Computed values

CuAlGaS₃Br [Cm]; PBEsol (remark: doubtful); static dielectric constant κ 8.4
BaBS₃ [P1]; r2SCAN; static dielectric constant κ 9.2
ScCd₂BiO₆ [R3]; PBEsol (remark: doubtful); static dielectric constant κ 20.1
delafossite CuGaO₂ [R3̄m], +0.8% uniaxial strain along [0001]; PBEsol; static dielectric constant κ 10.6
RbTaSI₂Cl₂ [C2]; PBEsol; static dielectric constant κ 7.8
NaAg₃HfS₄ [P4̄3m], +3.38% shear strain between [001] and [110]; r2SCAN; static dielectric constant κ 6.8
Mg₂SiO₄ [P3̄m1], +2.4% uniaxial strain along [11-20]; PBEsol; static dielectric constant κ 8.5; vs expt.: unstrained Mg2SiO4 (forsterite, Pnma): static permittivity = 6.4 (293 K)
Cs₂AuSb [Cmcm]; PBEsol (remark: doubtful); static dielectric constant κ 13.0
KNaLi₂Be₄Sb₃P [Cm]; r2SCAN (remark: doubtful: this method may have relaxed the cell to another structure than the given one); static dielectric constant κ 13.7
AgScSO₅ [C2/c]; r2SCAN; static dielectric constant κ 16.1
YCuOSe [P4/nmm]; PBEsol; static dielectric constant κ 19.8
CsAcSe₂ [P6₃/mmc]; PBEsol; static dielectric constant κ 11.7
Cs₂KTlF₄ [Cm]; r²SCAN+D3(BJ)-ATM; static dielectric constant κ 9.0
chalcopyrite-type CuPN₂, -1.6% biaxial strain in the (110) plane; r²SCAN+D3(BJ); static dielectric constant κ 10.0
TeSeO₆ [R3̄]; PBEsol (remark: doubtful); static dielectric constant κ 19.7
CdSnGeZnO₄ [Pm]; r2SCAN; static dielectric constant κ 16.6
CsRbCa2As2 [P4mm]; PBEsol; static dielectric constant κ 12.7
Rb₂NaLiS₂ [P4̄m2]; PBEsol; static dielectric constant κ 10.2
LiZnAsO₄ [I4̄]; PBEsol; static dielectric constant κ 6.3
Sr₂RuH₆ [Fm3̄m]; LDA; static dielectric constant κ 10.4
KTlI2 [R3m], +4.5% uniaxial strain along [11-20]; SG4; static dielectric constant κ 10.8
MgSnBr₆ [R3̄], +3% biaxial strain in the (0001) plane, other dimensions held; r²SCAN+D3(BJ); static dielectric constant κ 12.0
La2Se3 [P-3m1]; PBEsol; static dielectric constant κ 20.3
TaNbP₂O₁₀ [Amm2]; r2SCAN; static dielectric constant κ 25.2
Sc₂InGaO₆ [P3̄m1]; r²SCAN+D3(BJ); static dielectric constant κ 27.3
Na₂LiTlI₄ [Cmmm]; PBEsol; static dielectric constant κ 12.8
AlRhF₆ [R3̄], -3% uniaxial strain along [1-100]; PBEsol; static dielectric constant κ 5.4
CsBrF₂ [Pnnm], +1.5% biaxial strain in the (010) plane, other dimensions held; PBEsol; static dielectric constant κ 6.2
AgCd₂GaS₄ [I4̄2m]; r2SCAN; static dielectric constant κ 9.1
Ag₂AlBS₄ [I4̄], +0.75% biaxial strain in the (001) plane; r2SCAN; static dielectric constant κ 8.6
Ra₂MgCaSe₄ [P2/m]; r2SCAN; static dielectric constant κ 19.6
HfTiRuPtSb2 [Cc], +1.6% uniaxial strain along [010]; PBEsol (remark: doubtful); static dielectric constant κ 26.8